At the r2SCAN level, a neutral P vacancy in Ca4SnP [P4/mmm] (24-atom cell) shows a near-Fermi-level density of states (DOS, window half-width ≈ 0.4 eV) of 0.419 states/eV per atom.